Simulation summary

La2AgGa2 (space group P4/mbm, no. 127) / HSE06 / electronic density of states near the Fermi level (within about 0.2 eV): 0.661 states/eV per atom
ilmenite-type lithium metaniobate (space group R-3, no. 148), cobalt replacing lithium (CoLi), 25% Co / HISS / computed E_LUMO − E_HOMO: 1.756 eV / net magnetic moment of the simulation cell (spin only): 2 μ_B / largest on-site spin moment: 2.464 μ_B
TaW5Mo4 (space group P4/mmm) / PET-OMAD-S (machine-learned potential) / VRH shear modulus G: 103.2 GPa / isotropic Young's modulus in the Voigt–Reuss–Hill (VRH) scheme: 274.5 GPa / elastic tensor component C11: 424.9 GPa / elastic tensor component C12: 193.8 GPa / elastic tensor component C13: 192.4 GPa / elastic tensor component C33: 419.5 GPa
Mg2YAg (space group Cmcm, no. 63), titanium replacing yttrium (TiY), 1 in 8 / PBEsol / substitutional energy: 1.77 eV
Ga2Al5P4As3 (space group R3m, no. 160), silicon replacing phosphorus (SiP) (site 3 of 4), 1 in 16 / r²SCAN / substitutional energy: 2.73 eV
HgSb2 (space group P-3m1, no. 164), bismuth replacing antimony (BiSb), 16.7% Bi / r²SCAN / electronic density of states near the Fermi level (within about 0.4 eV): 0.326 states/eV per atom
Ti2TaMoCo12 (space group Fmm2) / PET-OMat-S (machine-learned potential) / transverse wave speed c_T in a polycrystalline solid: 3.105 km s⁻¹ / elastic-constant Debye temperature T_D: 454.7 K
Gd4MnFe3Si4 (space group I-42m, no. 121) / PBEsol / formation enthalpy: -0.66 eV atom⁻¹
MnRh4CuGa2 (space group P4/mmm, no. 123), neutral gallium on the manganese site (GaMn), 32-atom cell, from the pure elements / PET-OMat-S (machine-learned potential) (remark: not the ground state) / formation enthalpy: -0.85 eV
MgCdZnO3 (space group P6_3mc, no. 186), neutral oxygen-site vacancy (VO) (next to 1 Mg and 3 Zn), 48-atom cell / r²SCAN / mean radial shift ⟨Δr⟩ of the defect's first neighbours (negative if inward): -0.050 Å / maximum displacement of a host atom from its unrelaxed position: 0.065 Å
Pd5Ag(010) (space group Cmmm, no. 65), 5.9 Å film / r²SCAN / computed band gap: 0.00 eV
LiNi2Si (space group Fm-3m) / optB86b-vdW / electronic density of states near the Fermi level (within about 0.2 eV): 0.568 states/eV per atom / Fermi-surface average of v_F: 5.218 10⁵ m/s
SrLaIr2Ge4(010) (space group Amm2, no. 38), 4.4 Å film / r²SCAN / computed band gap: 0.00 eV
MnSn4Te5 (space group I4, no. 79) / PBEsol (remark: not the ground state) / volume per atom: 29.6 Å³ per atom
Ti2NbCN2 (space group I4mm, no. 107) / PBEsol+DMFT / maximum dynamically screened moment of a d shell in the paramagnetic state: 0.073 μ_B / largest instantaneous d-electron local moment: 1.603 μ_B / quasi-particle mass in units of the bare band mass: 1.121
Ag2In2Sn (space group P4/mbm), (100) surface, 16.4 Å film / r²SCAN / work function Φ: 4.15 eV